{"formula": "InGaZnO4 in a low-density amorphous state at 5.53 g/cm³", "case": "O atom (bonded to 1 In and 3 Zn; 3.85 Å from the defect) at an O vacancy holding one H (charge -1; as H on metal; the missing O was bonded to 1 Ga and 2 Zn; nearest metals Zn at 1.8 Å, Zn at 2.5 Å, Ga at 2.7 Å, Zn at 3.4 Å and Ga at 3.8 Å)", "xc": "LAK on r2SCAN geometries", "remark": "such values missed their lab check; a learned potential made the glass; metals trap two of the electrons, and in HSE06 such forms are almost never as stable as charge +1", "¹⁷O quadrupole coupling C_Q (eQV_zz/h) [MHz]": 2.24}